Simulation summary

P diffusion along the coincidence interface of Mo(110) with Ti-terminated TiN(111), surface cell ratio 14:13, misorientation 0.8°, ε1 = 0.2% and ε2 = -2.7% in TiN / DFT-PBEsol (remark: the same calculation in r2SCAN missed its lab check; an idealized interface) / excess energy of P on a substitutional site over the most favorable P configuration there: 0.00 eV / energy of substitutional P paired with an Mo-site vacancy, relative to the lowest-energy P state there: 2.41 eV / E(P interstitial or interstitialcy) − E(most stable P state there): 0.94 eV